Simulation summary

When Ta_Sc in Sc-Pt-Ni compound Sc₂Pt₉Ni [P4/mmm, #123] (1 in 4) is calculated with PET-OMat-S (machine-learned potential), the ΔE_sub is 0.88 eV.